DFT results

| Compound | Symmetry | Case | Functional | Remark | Result |
|---|---|---|---|---|---|
| monoclinic HfO2 | P2_1/c, No. 14 | Hg_Hf defect, spin-polarized, total moment 1 μB at charge state -3 and 0 μB at charge state -4, not the lowest-energy structure but a metastable one at charge state -3 | HISS | one charge is never the lowest (negative U); it has rearranged away from the named sites; such values missed their lab check | Franck–Condon relaxation energy in charge state -3 after a vertical transition from charge state -4 1.46 eV; mean number of phonons emitted (Huang–Rhys factor) on relaxing in charge state -3 from the charge -4 geometry 88; effective vibrational energy ħΩ of the charge -3 state along the -3/-4 configuration coordinate 14 meV; Franck–Condon relaxation energy in charge state -4 after a vertical transition from charge state -3 1.68 eV; mean number of phonons emitted (Huang–Rhys factor) on relaxing in charge state -4 from the charge -3 geometry 82; effective vibrational energy ħΩ of the charge -4 state along the -3/-4 configuration coordinate 18 meV |
| beta-Si3N4 | - | P_Si defect, net spin moment: 0 μB for charge +1, 1 μB for charge 0 | DD-r2SCAN | one charge is never the lowest (negative U); such values missed their lab check | Franck–Condon relaxation energy in charge state +1 after a vertical transition from charge state 0 2.10 eV; mean number of phonons emitted (Huang–Rhys factor) on relaxing in charge state +1 from the charge 0 geometry 31; effective vibrational energy ħΩ of the charge +1 state along the +1/0 configuration coordinate 64 meV; Franck–Condon relaxation energy in charge state 0 after a vertical transition from charge state +1 1.19 eV; mean number of phonons emitted (Huang–Rhys factor) on relaxing in charge state 0 from the charge +1 geometry 18; effective vibrational energy ħΩ of the charge 0 state along the +1/0 configuration coordinate 58 meV |